Simulation summary

According to hybrid DFT (HSE06), tetragonal Ba2InBi5 (I4mm) (-1.2% uniaxial strain along [110]) has a density of states within about 0.2 eV of the Fermi level of 0.556 states/eV per atom, an energy relative to the unstrained cell of 0.362 meV/atom and a uniaxial stress, positive in tension of -0.274 GPa. At the HISS level, trigonal Fe3RhPt2 (P3m1) (on the lattice of Ru3RhPt2) (remark: doubtful: the cell isn't fully relaxed) shows a density of states within about 0.2 eV of the Fermi level of 0.274 states/eV per atom, a spin polarisation near the Fermi level of -11.52 % and a largest spin moment on one atom of 3.373 μB. At the vdW-DF2 level, ZrAl3-type Pd3In (remark: doubtful: the average over energy may be far from the value at the Fermi level itself, and can even change the other way) shows a density of states within about 0.2 eV of the Fermi level of 0.361 states/eV per atom. According to r²SCAN+rVV10, CrCoF6 (R-3) (remark: doubtful: the run may have ended in a false, metastable or unconverged electronic or spin state) has a density of states within about 0.2 eV of the Fermi level of 0.631 states/eV per atom and a spin polarisation near the Fermi level of -100 %. According to DFT (r2SCAN), tetragonal Cr8Co (I4/mmm) (+4.5% biaxial strain in the (001) plane) (remark: doubtful) has a density of states within about 0.2 eV of the Fermi level of 0.785 states/eV per atom, a spin polarisation near the Fermi level of 12.16 %, a largest spin moment on one atom of 1.649 μB, an energy relative to the unstrained cell of 55.00 meV/atom and a mean in-plane stress, positive in tension of 14.89 GPa. According to DFT (PBEsol), Ta4RhFe3 (P4/mmm) (+0.75% shear strain between [100] and [001]) has a density of states within about 0.2 eV of the Fermi level of 0.902 states/eV per atom, a spin polarisation near the Fermi level of 37.87 %, a largest spin moment on one atom of 1.340 μB, an energy relative to the unstrained cell of 0.159 meV/atom and a shear stress of 0.474 GPa. According to PBEsol+SOC, rhombohedral AuInSTe (R3m) has a density of states within about 0.2 eV of the Fermi level of 0.290 states/eV per atom. At the r²SCAN-L level, orthorhombic Ti2BN (Cmcm) (-1.5% uniaxial strain along [010]) shows a density of states within about 0.2 eV of the Fermi level of 0.379 states/eV per atom.